Simulation summary

Q: What does HSE06 hybrid DFT give for cubic Ag$_3$BiSe$_4$ (P$\bar{4}$3m, no. 215)?
A: The formation energy per atom is -0.1 eV per atom.